{"compound": "rhombohedral Sr2N", "space_group": "R-3m", "system": "on the lattice of Ba2N", "method": "r2SCAN+D3(BJ)", "⟨d_NN⟩ [Å]": 2.672, "⟨d⟩ from the Sr site to its 3 NNs [Å]": 2.672}
{"compound": "perovskite KTaO3", "system": "+1.6% biaxial strain in the (001) plane, other dimensions held", "method": "PBEsol", "⟨d_NN⟩ [Å]": 2.178, "shortest bond length from O to its first coordination sphere [Å]": 1.995, "d_max from O to its first coordination shell [Å]": 2.027}
{"compound": "hexagonal BePbN2", "space_group": "P-6m2", "system": "on the lattice of BeGeN2", "method": "PBE+D3(BJ)", "remark": "doubtful", "⟨d_NN⟩ [Å]": 1.758, "⟨d⟩ from the Pb site to its 3 NNs [Å]": 1.758}
{"compound": "CdZnSn2O6", "space_group": "R3", "system": "-2.4% biaxial strain in the (0001) plane, other dimensions held", "method": "PBE", "⟨d_NN⟩ [Å]": 2.058, "shortest bond length from Zn to its first coordination sphere [Å]": 2.048, "d_max from Zn to its first coordination shell [Å]": 2.048}
{"compound": "orthorhombic ordered Cu2Sb0.25As0.75", "space_group": "Amm2", "system": "+1% biaxial strain in the (010) plane, other dimensions held", "method": "r2SCAN", "⟨d_NN⟩ [Å]": 2.511, "shortest bond length from Cu to its first coordination sphere [Å]": 2.492, "d_max from Cu to its first coordination shell [Å]": 2.790}
{"compound": "rhombohedral ordered In0.4Al0.6P0.4As0.6", "space_group": "R3m", "system": "-1.5% biaxial strain in the (11-20) plane, other dimensions held", "method": "PBEsol", "⟨d_NN⟩ [Å]": 2.412, "shortest bond length from Al to its first coordination sphere [Å]": 2.332, "d_max from Al to its first coordination shell [Å]": 2.459}
{"compound": "WSe2", "system": "2D form, on the lattice of WS2", "method": "PBE", "⟨d_NN⟩ [Å]": 2.526, "thickness t measured between outermost atomic centres [Å]": 3.463, "⟨d⟩ from the Se site to its 3 NNs [Å]": 2.526}
{"compound": "Zn2FeO6", "system": "2D form", "method": "PBEsol", "⟨d_NN⟩ [Å]": 1.883, "thickness t measured between outermost atomic centres [Å]": 1.922, "length of lattice vector a [Å]": 5.103, "⟨d⟩ from the Zn site to its 6 NNs [Å]": 2.011}
{"compound": "orthorhombic Cs2S3", "space_group": "Cmc2_1", "system": "+3.6% shear strain between [010] and [001]", "method": "r2SCAN", "⟨d_NN⟩ [Å]": 2.630, "shortest bond length from S to its first coordination sphere [Å]": 2.081, "d_max from S to its first coordination shell [Å]": 2.082}
{"compound": "monoclinic Mo3ReS5Se3", "space_group": "Cm", "system": "+2.4% biaxial strain in the (100) plane, other dimensions held", "method": "PBE+D3(BJ)", "⟨d_NN⟩ [Å]": 2.435, "shortest bond length from Mo to its first coordination sphere [Å]": 2.405, "d_max from Mo to its first coordination shell [Å]": 2.577}
{"compound": "rhombohedral CoNiTi2O6", "space_group": "R3", "system": "+3.6% uniaxial strain along [0001], other dimensions held", "method": "r2SCAN", "remark": "not the ground state", "⟨d_NN⟩ [Å]": 1.911, "shortest bond length from O to its first coordination sphere [Å]": 1.869, "d_max from O to its first coordination shell [Å]": 2.193}
{"compound": "trigonal AlNbC2", "space_group": "P3m1", "system": "on the lattice of AlVC2", "method": "PBEsol", "⟨d_NN⟩ [Å]": 1.974, "first-shell ⟨d⟩ at the Nb site [Å]": 2.060}
{"compound": "SiGe", "space_group": "Pmm2", "system": "+3% biaxial strain in the (001) plane, other dimensions held", "method": "LDA", "⟨d_NN⟩ [Å]": 2.416, "shortest bond length from Ge to its first coordination sphere [Å]": 2.427, "d_max from Ge to its first coordination shell [Å]": 2.478}
{"compound": "MoReS2Te2", "space_group": "Imm2", "system": "+2% biaxial strain in the (001) plane, other dimensions held", "method": "PBEsol", "⟨d_NN⟩ [Å]": 2.494, "shortest bond length from Mo to its first coordination sphere [Å]": 2.344, "d_max from Mo to its first coordination shell [Å]": 2.344}
{"compound": "rhombohedral ordered Zr0.4Ti0.6N", "space_group": "R-3m", "system": "+4.5% shear strain between [0001] and [1-100]", "method": "LDA", "⟨d_NN⟩ [Å]": 2.093, "shortest bond length from Ti to its first coordination sphere [Å]": 2.070, "d_max from Ti to its first coordination shell [Å]": 2.145}
{"compound": "cubic perovskite BaSnO3", "system": "+2% biaxial strain in the (111) plane, other dimensions held", "method": "PBEsol", "⟨d_NN⟩ [Å]": 2.258, "shortest bond length from Sn to its first coordination sphere [Å]": 2.089, "d_max from Sn to its first coordination shell [Å]": 2.089}
{"compound": "cubic LaCd", "space_group": "Pm-3m", "system": "on the lattice of LaZn", "method": "PBEsol", "⟨d_NN⟩ [Å]": 3.194, "⟨d⟩ from the Cd site to its 8 NNs [Å]": 3.194}
{"compound": "trigonal ordered GaTe0.75S0.25", "space_group": "P3m1", "system": "-3% biaxial strain in the (0001) plane, other dimensions held", "method": "PBE+D3(BJ)", "⟨d_NN⟩ [Å]": 2.495, "shortest bond length from Te to its first coordination sphere [Å]": 2.614, "d_max from Te to its first coordination shell [Å]": 2.621}
{"compound": "trigonal Hg6SeTe5", "space_group": "P3m1", "system": "on the lattice of Cd6SeTe5", "method": "PBEsol", "⟨d_NN⟩ [Å]": 2.759, "⟨d⟩ from the Hg site to its 4 NNs [Å]": 2.774}
{"compound": "Ge7Si", "space_group": "Pmm2", "system": "+3% biaxial strain in the (100) plane, other dimensions held", "method": "PBEsol", "⟨d_NN⟩ [Å]": 2.480, "shortest bond length from Si to its first coordination sphere [Å]": 2.459, "d_max from Si to its first coordination shell [Å]": 2.468}
{"compound": "tetragonal Ca2MgPbGe2", "space_group": "P-4m2", "system": "+2.4% biaxial strain in the (110) plane, other dimensions held", "method": "PBE", "⟨d_NN⟩ [Å]": 3.085, "shortest bond length from Ca to its first coordination sphere [Å]": 3.117, "d_max from Ca to its first coordination shell [Å]": 3.654}
{"compound": "rhombohedral HgPb", "space_group": "R-3m", "system": "on the lattice of HgIn", "method": "PBE", "⟨d_NN⟩ [Å]": 3.147, "⟨d⟩ from the Pb site to its 12 NNs [Å]": 3.414}
{"compound": "monoclinic Al6Se7", "space_group": "P2_1/m", "system": "on the lattice of In6Se7", "method": "PBEsol", "⟨d_NN⟩ [Å]": 2.511, "first-shell ⟨d⟩ at the Al site [Å]": 2.837}
{"compound": "tetragonal GeSi2", "space_group": "I-4m2", "system": "+1% biaxial strain in the (001) plane, other dimensions held", "method": "PBEsol", "⟨d_NN⟩ [Å]": 2.398, "shortest bond length from Si to its first coordination sphere [Å]": 2.382, "d_max from Si to its first coordination shell [Å]": 2.419}
{"compound": "monoclinic Ta3Ge2Si4", "space_group": "C2", "system": "+2% uniaxial strain along [100], other dimensions held", "method": "PBE", "⟨d_NN⟩ [Å]": 2.607, "shortest bond length from Ta to its first coordination sphere [Å]": 2.629, "d_max from Ta to its first coordination shell [Å]": 3.308}
{"compound": "monoclinic Ta2H", "space_group": "C2/m", "system": "on the lattice of V2H", "method": "PBE", "⟨d_NN⟩ [Å]": 1.771, "first-shell ⟨d⟩ at the Ta site [Å]": 1.771}
{"compound": "tetragonal ordered Sc0.6Al0.4N", "space_group": "I4/mmm", "system": "+2.25% shear strain between [110] and [001]", "method": "PBEsol", "⟨d_NN⟩ [Å]": 2.112, "shortest bond length from N to its first coordination sphere [Å]": 2.087, "d_max from N to its first coordination shell [Å]": 2.314}
{"compound": "trigonal SnSi5C6", "space_group": "P3m1", "system": "+2.4% uniaxial strain along [0001], other dimensions held", "method": "PBE", "⟨d_NN⟩ [Å]": 1.935, "shortest bond length from C to its first coordination sphere [Å]": 1.877, "d_max from C to its first coordination shell [Å]": 2.075}
{"compound": "cubic ordered SrTe0.75Se0.25", "space_group": "Pm-3m", "system": "on the lattice of Ca4Te3Se", "method": "PBEsol", "⟨d_NN⟩ [Å]": 3.103, "⟨d⟩ from the Sr site to its 6 NNs [Å]": 3.103}
{"compound": "orthorhombic Ba3HfSn2O9", "space_group": "Cmmm", "system": "on the lattice of Ba3HfTi2O9", "method": "PBEsol", "⟨d_NN⟩ [Å]": 2.185, "⟨d⟩ from the Sn site to its 6 NNs [Å]": 2.021}
{"compound": "Hg2CrO4", "system": "2D form, on the lattice of Hg2MoO4", "method": "PBE", "remark": "doubtful", "⟨d_NN⟩ [Å]": 1.804, "thickness t measured between outermost atomic centres [Å]": 5.458, "⟨d⟩ from the Cr site to its 4 NNs [Å]": 1.673}
{"compound": "Pb2SSe", "system": "sheet, +1% biaxial strain in its plane", "method": "PBEsol", "⟨d_NN⟩ [Å]": 2.716, "thickness t measured between outermost atomic centres [Å]": 2.767, "shortest bond length from Se to its first coordination sphere [Å]": 2.771, "d_max from Se to its first coordination shell [Å]": 3.073}